BaIrGe (space group P2₁3, No. 198) by PBEsol -> mean atomic volume 25.1 Å^3/atom
Mg3ZnGa4 (space group P-1), neutral Zn-on-Ga antisite, 32-atom cell by r2SCAN -> density of states N(E) averaged over approximately E_F ± 0.4 eV 0.317 states/eV per atom
LiPrO₂ (space group P2₁/c, No. 14) by PBEsol -> largest atomic spin magnetic moment 1.848 Bohr magnetons
Ta₄MoSe₁₀ (space group Cm, No. 8), point defect Sb_{Ta} (site 3 of 4), on 1 of 12 sublattice sites by r2SCAN (remark: doubtful: it includes the strain energy of another functional's geometry) -> substitutional energy 3.78 eV